Calculated properties

compound & theory & remark & result \\
\hline
Au(001) deposited on rutile-structured MgF$_2$(110) & r2SCAN+rVV10 & this method failed a lab check: a work of adhesion's change between two substrates & work of separation 0.490 J/m²; work of adhesion (at most twice the metal's surface energy) 0.487 J/m²; contact angle 131 degrees \\
C2/c Nb2O5(001) on P63/mmc MoTe2(0001) & r2SCAN+rVV10 with HSE06 band edges & - & valence offset (film less substrate) -3.68 eV; conduction offset (film less substrate) -0.782 eV \\